Simulation summary

Compound & Space group & System & observed & Theory & Remark & Result \\
\hline
HfGeO4 & Pmn21 & - & - & PBEsol & - & longest Hf–X distance (X = first-shell neighbor) 2.100 Å \\
Pb5GeSi2 & Cm & - & - & r²SCAN+D3(BJ) & doubtful: it includes the strain energy of another functional's geometry & formation energy 0.34 eV per atom \\
NaLiAs$_2$Se$_4$ & Cm, monoclinic & - & - & PBEsol & - & calculated direct gap E$_g$,dir 0.573 eV \\
Heusler MnNi$_2$Sb & - & - & a = 6.013 Å (Cu2AlMn type (L21)) & PBEsol & - & a 5.966 Å; density ρ 9.199 g/cc; ⟨d$_{NN}$⟩ 2.583 Å \\
LaCuOS & P4/nmm & - & band gap 3.1 eV (ZrCuSiAs type) & GW (G0W0@PBE) & - & calculated direct gap E$_g$,dir 2.500 eV \\
W$_3$Se$_5$S & - & free-standing 2D crystal, under an in-plane biaxial strain of +0.5% & - & rSCAN & doubtful & IP 5.33 eV \\
Hg6PAs & P-6m2 & - & - & PBE+D3(BJ) & - & volume per atom 22.3 Å^3/atom \\
CuBiO$_2$ & Immm, orthorhombic & -2.25% equibiaxial strain in (010), other strain components zero & - & vdW-DF-C09 & doubtful & orientationally averaged effective hole mass (harmonic average) 1.319 m_0 \\
WMoIrPt & Pmm2 & - & - & PBE & - & DOS near E$_F$ (about ±0.2 eV) 0.518 states/eV per atom; mean Fermi speed 5.229 10⁵ m/s \\
LiAg$_2$ & P2/m, monoclinic & uniaxially strained by +1% along [010] & - & SevenNet-l3i5 (machine-learned potential) & - & ΔE vs. the undeformed cell 0.190 meV per atom; axial stress under uniaxial loading (tensile positive) 0.348 GPa \\
NaCuSe & P4/nmm, tetragonal & uniaxially strained by +2% along [110] & - & CHGNet 0.3.0 (machine-learned potential) & - & ΔE vs. the undeformed cell 0.713 meV per atom; axial stress under uniaxial loading (tensile positive) 0.568 GPa \\
SnSi$_5$ & P3m1, trigonal & lattice parameters set to GeSi$_5$ values & - & PBE+D2 & - & calculated band gap E$_g$ 0.00 eV \\
ordered Hf$_{0.375}$Zr$_{0.625}$N & P$\bar{6}$m2, hexagonal & P$\bar{6}$m2 ordering, 12% unlike pairs & - & LDA & - & DOS near E$_F$ (about ±0.4 eV) 0.251 states/eV per atom; relative energy E$_{rel}$ (reference: P3m1 ordering) 0.619 meV per atom \\
KLiTa2Se6 & R3 & - & - & MACE-MPA-0 (machine-learned potential) & - & volume per atom 25.4 Å^3/atom \\
wurtzite zinc oxide & P6$_3$mc, hexagonal & - & electron mass 0.27 m_e (hexagonal, 300 K) & PBE & - & electron effective mass 0.14 m_0 \\
WTiO$_4$ & Cmmm, orthorhombic & +2% equibiaxial strain in (010), other strain components zero & - & PET-OMat-S (machine-learned potential) & doubtful: it relaxed to a cell whose proportions differ from the given one's by over 8% & ΔE vs. the undeformed cell 14.76 meV per atom; mean in-plane stress (negative in compression) 9.793 GPa \\